DFT results

Zn4NiPtLa2 [Amm2] by hybrid DFT (HSE06) → cell volume per atom 19.7 Å3/atom
Pt3Co [I4/mmm] by DFT-LDA → mean density of states in a window of roughly ±0.2 eV centred on EF 1.374 states/eV per atom, mean Fermi velocity ⟨vF⟩ 3.021 10⁵ m/s, spin polarization P close to the Fermi level -22.52 %, maximum site-projected spin moment 1.861 μB [measured: Pt3Co (L1_2 ordered, Pm-3m): ordered moment = 1.64 μB (for Co, bulk, chemically ordered, polarized neutron scattering)]
AgCuLaGe2 [I-4m2] by DFT (PBEsol) → cell volume per atom 19.0 Å3/atom
Zn6S3SeTe2 [P3m1] by hybrid DFT (HSE06) → cell volume per atom 23.4 Å3/atom
InTa3 [P4/mmm], +0.8% uniaxial strain along [001] by DFT-LDA → mean density of states in a window of roughly ±0.2 eV centred on EF 0.566 states/eV per atom, mean Fermi velocity ⟨vF⟩ 3.613 10⁵ m/s, ΔE vs. the undeformed cell 0.339 meV per atom, tension-positive uniaxial stress 1.077 GPa
Zr4AgGa [I422] by DFT (PBEsol) → mean density of states in a window of roughly ±0.4 eV centred on EF 1.131 states/eV per atom
Pd3WTi2Ge3 [Amm2] by PET-OMAD-S (machine-learned potential) → frequency of the lowest Γ-point optical mode (negative values denote imaginary frequencies) 92.82 cm⁻¹
SnTi2HfC4 [P3m1] by DFT (r2SCAN) → calculated density 6.376 g cm⁻³, mean NN distance 2.074 angstrom, lattice parameter a 3.526 angstrom, length of lattice vector c 10.67 angstrom, mean bond length between the Sn site and its 4 nearest neighbours 2.168 angstrom
InAlGa2As3Sb [Cm] by DFT (PBEsol) → theoretical band-gap energy 0.19 eV
TiNbGe2As2 [P4mm] by DFT (PBEsol) → cell volume per atom 16.4 Å3/atom
Y2In2S [R-3m], +1% biaxial strain in the (0001) plane by DFT (r2SCAN) → lattice parameter a 3.777 angstrom, length of lattice vector c 32.65 angstrom, calculated density 5.426 g cm⁻³, mean NN distance 2.753 angstrom, shortest Y–neighbor distance in the first coordination shell 2.715 angstrom, longest Y–X distance (X = first-shell neighbor) 2.715 angstrom
ZnSnPAs [I212121] by rev-vdW-DF2 (remark: doubtful: the gap is so narrow that the bands may be inverted) → directionally averaged hole effective mass (harmonic mean) 0.067 mₑ